First-principles data

interstitial H in amorphous InGaZnO4 of low density (5.53 g/cm³), 168-atom sample no. 7 by HSE06 (relaxed in HSE06) (remark: a learned potential made the glass; not checked against measurements; the RPA puts such levels lower in energy) => (+1/-1) transition level below the conduction band minimum (most stable site for each charge state, hydride only for charge -1) -0.51 eV, thermodynamic (+1/-1) level measured downwards from the conduction band minimum, with the site optimized separately for each charge state -0.19 eV